r2SCAN+rVV10, with independent particles predicts that tetragonal Y4Bi3Te in I4/mmm, #139 has an extinction coefficient k of the film at 193 nm of 2.26 and a real part of the film's complex refractive index at 193 nm of 1.65.
r2SCAN with the gap of HSE06, with independent particles gives orthorhombic TbMnO3 in Pnma, #62 an extinction coefficient k of the film at 193 nm of 0.72 and a real part of the film's complex refractive index at 193 nm of 2.36.